Calculated properties

DFT-PBEsol gives TaNbVW9 [Imm2, #44] a formation energy of -0.08 eV per atom.

DFT (r2SCAN) predicts that BaGe7P12 [R-3, #148] has a formation energy of -0.22 eV per atom.

DFT (r2SCAN) gives ZrTa7Co2Ni2 [Cmm2] a formation energy of -0.20 eV per atom.

DFT-PBEsol predicts that AgCdGaSe3 [Cc] has a formation energy of -0.44 eV per atom.

optB88-vdW gives Tl2ZrBr6 [R-3] a formation energy of -1.64 eV per atom.

DFT (r2SCAN) gives MnFe2Co [P-6m2] (remark: doubtful) a formation energy of 0.19 eV per atom.

AM05 gives Al2Ga3Sb3Se3 [Pmm2, #25] (remark: doubtful: it includes the strain energy of another functional's geometry) a formation energy of -0.32 eV per atom.

revTPSS gives ScPO4 (scandium(III) phosphate) [Cmcm, #63] (remark: doubtful: it includes the strain energy of another functional's geometry) a formation energy of -2.85 eV per atom.

DFT (r2SCAN) gives Pt2PdNi6 [P4_2/mnm, #136] a formation energy of -0.06 eV per atom.

r2SCAN+rVV10+SOC predicts that Ba4SnPbBi5 [Pm, #6] (remark: doubtful: it includes the strain energy of another functional's geometry) has a formation energy of -0.82 eV per atom.

optB86b-vdW gives Ti6Ge2Pt [P-62m] (remark: doubtful: it includes the strain energy of another functional's geometry) a formation energy of -0.63 eV per atom.

PET-OMat-S (machine-learned potential) predicts that Cu6Zn5Ge [P2/m, #10] has a formation energy of -0.06 eV per atom.

r2SCAN+SOC gives Ti3Ir2In3 [P-62m, #189] (remark: doubtful: it includes the strain energy of another functional's geometry) a formation energy of -0.62 eV per atom.

vdW-DF-cx predicts that ScTiCo4Ga6 [Amm2] has a formation energy of -0.37 eV per atom.

DFT-PBEsol gives Ti8Cd3Cu [C2/m] a formation energy of -0.07 eV per atom.

DFT-PBEsol gives Rb3Li3Zn2CdS6 [F222, #22] a formation energy of -1.13 eV per atom.